DFT results

Formula, Space group, Case, Theory, Remark, Result
rhombohedral SrCaBiSbO6, "R3, #146", -, DFT (r2SCAN), doubtful: the cell and its end members may not have kept one structure, mixing energy relative to Ca2BiSbO6 and Sr2BiSbO6 in the R3 structure 11.74 meV per atom
trigonal InPCl6, "P312, #149", -, PET-MAD-S 1.6+D3(BJ) (machine-learned potential), without LO-TO splitting, maximum zone-center phonon frequency (no LO-TO splitting) 342 1/cm
La2Fe2Al2C, C2/m, -0.8% biaxial strain in the (001) plane, DFT (r2SCAN), without LO-TO splitting, maximum zone-center phonon frequency (no LO-TO splitting) 828 1/cm
Cu2CdGeS2Se2, Fmm2, -1.2% biaxial strain in the (001) plane, DFT-PBEsol, -, ΔE vs. the undeformed cell 1.539 meV per atom; average of the two in-plane principal stresses (tension taken as positive) -0.991 GPa